First-principles data

At the DFT-PBEsol level, WNb2 (P-3m1) ((0001) biaxial strain, ε∥ = +1%, ε⊥ = 0) (remark: doubtful) shows an avg. Fermi velocity vF of 4.842 10⁵ m/s.